P4/mbm KAlF4(001) on top of I4/mcm Ba3SiO5(001) by r2SCAN+rVV10 → work of separation (WoS) 1.03 J/m2, shortest nearest-neighbor distance across the interface 2.54 Å, interface dipole (ID) 0.314 eV